{"compound": "InAl3P4", "space_group": "P-43m", "system": "La on Al's site, an ordered alloy, with the pure elements as reservoirs", "method": "rev-vdW-DF2 with HSE06 band edges", "remark": "not converged with the cell's size; not checked against measurements", "ΔH_f (E_F = E_VBM + E_g/2) [eV]": 0.59, "ground-state defect charge for E_F − E_V = E_g/2 [e]": 0.00}
{"compound": "InAl3As4", "space_group": "P-43m, No. 215", "system": "substitutional phosphorus impurity at the aluminum site (PAl), ordered compound, μ_i set to the pure elements", "method": "r2SCAN with HSE06 band edges", "remark": "not checked against measurements", "ΔH_f (E_F = E_VBM + E_g/2) [eV]": 3.17, "ground-state defect charge for E_F − E_V = E_g/2 [e]": 1}
{"compound": "rock-salt PbS", "system": "substitutional calcium impurity at the lead site (CaPb), Δμ_i = 0 for all elements, relative to the elemental phases", "method": "rev-vdW-DF2 with HSE06 band edges", "remark": "not checked against measurements", "ΔH_f (E_F = E_VBM + E_g/2) [eV]": -3.31, "ground-state defect charge for E_F − E_V = E_g/2 [e]": 0.00}
{"compound": "Al2SbAs", "space_group": "P-4m2, No. 115", "system": "substitutional chlorine impurity at the arsenic site (ClAs), ordered compound, μ_i set to the pure elements", "method": "r2SCAN+rVV10 with HSE06 band edges", "remark": "not checked against measurements", "ΔH_f (E_F = E_VBM + E_g/2) [eV]": 0.76, "ground-state defect charge for E_F − E_V = E_g/2 [e]": 2}